According to BEEF-vdW, HfZrNb2N4 (P3m1) has a density of states within about 0.4 eV of the Fermi level of 0.287 states/eV per atom.

According to hybrid DFT (HSE06), La3Pt4Ga4 (C2/m) has a density of states within about 0.4 eV of the Fermi level of 0.401 states/eV per atom.

When MnB2 (P6/mmm) is measured, the ordered moment is 2.6 μB (for Mn, 77 K). At the HISS level, hexagonal MnB2 (P6/mmm) (remark: not the ground state) shows a density of states within about 0.4 eV of the Fermi level of 0.229 states/eV per atom, a spin polarisation near the Fermi level of 55.75 % and a largest spin moment on one atom of 3.222 μB.

At the r2SCAN+SOC level, cubic PdAsS (P213) shows a density of states within about 0.4 eV of the Fermi level of 0.428 states/eV per atom.

According to r2SCAN+rVV10, 1T-TiTe2 (P-3m1) has a density of states within about 0.4 eV of the Fermi level of 0.460 states/eV per atom.

At the DFT (PBEsol) level, monoclinic Zr2Nb2Fe4As3P (Pm) shows a density of states within about 0.4 eV of the Fermi level of 0.721 states/eV per atom and an energy of mixing from ZrNbFe2P2 and ZrNbFe2As2 in the Pmn21 structure of 4.066 meV/atom.

According to DFT (PBEsol), a neutral Ni vacancy (site 2 of 3) in ScNi7 (P-6m2) (24-atom cell) has a density of states within about 0.4 eV of the Fermi level of 1.344 states/eV per atom, a spin polarisation near the Fermi level of -36.42 %, a net spin moment of the cell of 6.449 μB and a largest spin moment on one atom of 0.435 μB.

At the HSE03 level, Ag2Zn2InGa (Pm) shows a density of states within about 0.4 eV of the Fermi level of 0.297 states/eV per atom and an energy of mixing from AgZnGa and AgZnIn in the P3m1 structure of 4.295 meV/atom.

At the vdW-DF-cx level, CoPtNi6 (P-6m2) shows a density of states within about 0.4 eV of the Fermi level of 1.516 states/eV per atom, a spin polarisation near the Fermi level of -66.36 % and a largest spin moment on one atom of 1.790 μB.

According to GFN1-xTB (tight binding), N substituting for S (site 4 of 4) in trigonal ZrMoS4 (P-3m1) (1 in 32) (remark: doubtful: it relaxed to a cell whose proportions differ from the given one's by over 8%) has a density of states within about 0.4 eV of the Fermi level of 0.217 states/eV per atom.

According to DFT (r2SCAN), the neutral Pd self-interstitial in monoclinic PdNb2S6 (C2/m) (27-atom cell) has a density of states within about 0.4 eV of the Fermi level of 0.234 states/eV per atom.

According to DFT (r2SCAN), triclinic La2Ti13Se12 (P1) (close pair) (remark: doubtful: the cells may differ in a second way, such as a distortion that only some of them made, so their differences needn't come from the stated change) has a density of states within about 0.4 eV of the Fermi level of 0.765 states/eV per atom.

According to hybrid DFT (HSE06), ZrWTi3C5 (R3m) has a density of states within about 0.4 eV of the Fermi level of 0.184 states/eV per atom.

According to rMS-RPBEl, a neutral Au antisite on the Pd site in tetragonal Pd4AuIn3 (P4/mmm) (32-atom cell) has a density of states within about 0.4 eV of the Fermi level of 0.357 states/eV per atom.

At the DFT (r2SCAN) level, Pd3B (Pnma) shows a density of states within about 0.4 eV of the Fermi level of 0.361 states/eV per atom.

According to DFT (r2SCAN), PtIn4Ga (P4/mmm) has a density of states within about 0.4 eV of the Fermi level of 0.318 states/eV per atom, a shear modulus (Hill average) of 23.01 GPa, a Young's modulus (Hill average) of 62.14 GPa, an elastic constant C11 of 99.67 GPa, an elastic constant C12 of 63.42 GPa and an elastic constant C13 of 52.50 GPa.